r²SCAN+rVV10 predicts that a Cu substitutional on Fe in FeIr3 in #221 (site fraction 1/8) has a near-Fermi-level density of states (DOS, window half-width ≈ 0.4 eV) of 0.937 states/eV per atom, a spin polarization near the Fermi level of 17.25 %, a cell spin magnetic moment of 26.05 Bohr magnetons and a maximum site-projected spin moment of 3.268 Bohr magnetons.
r2SCAN predicts that a Sn substitutional on Al in VMnFeAl in #216 (site fraction 1/8) (remark: doubtful) has a near-Fermi-level density of states (DOS, window half-width ≈ 0.4 eV) of 0.589 states/eV per atom and a cell spin magnetic moment of 7 Bohr magnetons.
PBEsol predicts that neutral Ni on the Co site in Co4NiSi5 in #83 (30-site supercell) has a near-Fermi-level density of states (DOS, window half-width ≈ 0.4 eV) of 0.540 states/eV per atom, a spin polarization near the Fermi level of -1.39 %, a cell spin magnetic moment of 0.475 Bohr magnetons and a maximum site-projected spin moment of 0.084 Bohr magnetons.
LDA gives a neutral vacancy on the Te sublattice in Sc4C2SbTe in #187 (32-site supercell) a near-Fermi-level density of states (DOS, window half-width ≈ 0.4 eV) of 0.420 states/eV per atom.
rev-vdW-DF2 predicts that a neutral Al-on-Hf antisite in Hf2NbAl in P4/mmm (32-atom cell) has a near-Fermi-level density of states (DOS, window half-width ≈ 0.4 eV) of 0.862 states/eV per atom.
vdW-DF3-opt2 gives Sr2Rh2GeSi in #99 a near-Fermi-level density of states (DOS, window half-width ≈ 0.4 eV) of 0.535 states/eV per atom.
r2SCAN predicts that As substituting for V in WV2O6 in P42/mnm (1 in 8) has a near-Fermi-level density of states (DOS, window half-width ≈ 0.4 eV) of 0.279 states/eV per atom, a spin polarization near the Fermi level of 98.92 %, a cell spin magnetic moment of 14 Bohr magnetons and a maximum site-projected spin moment of 1.686 Bohr magnetons.
r2SCAN predicts that Ir2Si in #62 has a near-Fermi-level density of states (DOS, window half-width ≈ 0.4 eV) of 0.448 states/eV per atom.
rVV10 gives Bi2Te3-type In2Te3 in R-3m a near-Fermi-level density of states (DOS, window half-width ≈ 0.4 eV) of 0.405 states/eV per atom.
HSE06 gives the neutral O interstitial in Cr2Ir in #227 (24-site supercell) a near-Fermi-level density of states (DOS, window half-width ≈ 0.4 eV) of 0.420 states/eV per atom.
PBEsol gives RuRhNi2Al4 in P4/mmm a near-Fermi-level density of states (DOS, window half-width ≈ 0.4 eV) of 0.444 states/eV per atom.
HSE06 gives BaAg2Ge2 in I4/mmm a near-Fermi-level density of states (DOS, window half-width ≈ 0.4 eV) of 0.314 states/eV per atom.